Calculated properties

gadolinium in contact with zinc sulfide (110) was studied in r2SCAN, where its interface energy per unit area equals -4.33 J m⁻².

Within r2SCAN, antimony in contact with N-terminated diamond(110) is found to have an interface energy per unit area of 6.25 J m⁻².

Within r2SCAN, TaPd3 in contact with 3C-SiC(110) is found to have an interface energy per unit area of 1.74 J m⁻².

Within r2SCAN, Pd3Sn in contact with cadmium telluride (001) is found to have an interface energy per unit area of 0.49 J m⁻².

Ti2Ga3 in contact with cadmium selenide (10-10) was studied in r2SCAN, where its interface energy per unit area equals 0.68 J m⁻².

Within r2SCAN, iridium ditelluride in contact with boron phosphide (110) is found to have an interface energy per unit area of 1.71 J m⁻².

Within r2SCAN, AuCu3 in contact with 4H-SiC(0001) is found to have an interface energy per unit area of 1.64 J m⁻².

Within r2SCAN, Gd on CdTe(110) is found to have an interface energy per unit area of -1.98 J m⁻².